According to ωB97M-V/SMD//B3LYP-D4 with no outer waters, Sn(NH$_{3}$)$_{3}$(H$_{2}$O)$_{2}$²⁺ (aq) (roughly square pyramidal, singlet) has a lowest Wiberg bond order from Sn to ammonia of 0.42, a highest Wiberg bond order from Sn to ammonia of 0.47, a minimum Sn–water Wiberg bond order of 0.13 and a largest Sn–O(water) Wiberg bond index of 0.14.